- reaction Ir(EtCp)(cod)* → Ir(cyclo[C(CHCH3)CHCHCHCH])(cod)* + H* on Ir(211), cod: 1,5-cyclooctadiene: harmonic transition-state theory on rev-vdW-DF2 (remark: this method missed its lab check on barriers; an adsorbate's ring lies on the surface, and has nearly left its metal) log10(k_1/s⁻¹), forward step, T = 200 °C 6.5, log10(k_1/s⁻¹), forward step, T = 300 °C 7.7, log10(k_1/s⁻¹), forward step, T = 400 °C 8.6, log10 of the reverse rate coefficient in s⁻¹ per surface site at 300 °C, for unit coverages of the reacting species -3.6
- m-zirconium(IV) oxide, Er substitutional on Zr: DD-RSH-CAM (remark: a charge may not be stable; a further charge may be stable; this method missed its lab check) maximum stable charge state, q_max 2 e
- alpha-Al2O3 (R-3c), C on O's site next to F on O's site, charge 0, spin 1/2, about C1 symmetry, nucleus: F with 2 Al at 1.84 to 1.90 Å, part of the defect, 2.71 Å from the atom with the most spin: DFT-HSE06 (remark: in a test radical the isotropic part was over 25% off the all-electron value) ¹⁹F hyperfine A-tensor eigenvalue with the smallest absolute value 2.57 MHz, middle-magnitude ¹⁹F HFC tensor principal component -10.9 MHz, largest-magnitude principal value of the ¹⁹F hyperfine tensor -12.1 MHz, A_FC^core(¹⁹F) -0.67 MHz
- aqueous ligand substitution [MoO₂(C₂O₄)(H₂O)₂] + C₂H₂O₄ → [MoO₂(C₂HO₄)₂(H₂O)] + H₂O, ligand, in any protonation state: oxalate: ωB97M-V/SMD//B3LYP-D4 with 12 explicit outer waters plus a DLPNO-CCSD(T) correction found without them (remark: not checked against measurements, and ωB97M-V/SMD's mean absolute error on binding constants is 2.5 log units) logarithm of the equilibrium constant (log_10 K) at 25 °C -3.9